Computed values

compound  case  theory  remark  binding energy (positive if bound) relative to 2 separate atoms of interstitial H 6.5 Å into the orthorhombic Hf0.5Zr0.5O2 (Fermi level at the CBM of orthorhombic Hf0.5Zr0.5O2) [eV]
an O vacancy with added 2 H near the interface of orthorhombic Hf0.5Zr0.5O2(100) on amorphous Al2O3  0.0 Å into the amorphous Al2O3 from interface 1  r2SCAN meta-GGA  one site in one model; not checked against measurements  1.10